First-principles data

Q: What does ωB97M-V/SMD//B3LYP-D4 with 12 explicit outer waters give for [PdCl₂(OH)(H₂O)]⁻ dissolved in water (square planar, singlet)?
A: The total intrinsic atomic orbital (IAO) charge on the outer waters is -0.19 e.

Q: What does ωB97M-V/SMD//B3LYP-D4 with 12 explicit outer waters give for [CrF₄(H₂O)₂]⁻ dissolved in water (octahedral, quartet)?
A: The total intrinsic atomic orbital (IAO) charge on the outer waters is -0.10 e.

Q: What does ωB97M-V/SMD//B3LYP-D4 with 12 explicit outer waters give for [BF(OH)₂(H₂O)] in water (tetrahedral, singlet)?
A: The total intrinsic atomic orbital (IAO) charge on the outer waters is 0.20 e.

Q: What does ωB97M-V/SMD//B3LYP-D4 with 12 explicit outer waters give for the [Ce(HO₂)₃(H₂O)₄]⁺ cation in water (roughly bicapped square antiprismatic, singlet, ligand bound by 3 O and 3 OH, protonated at coordinated O ×3; ligand, in any protonation state: peroxide)?
A: The total intrinsic atomic orbital (IAO) charge on the outer waters is 0.32 e.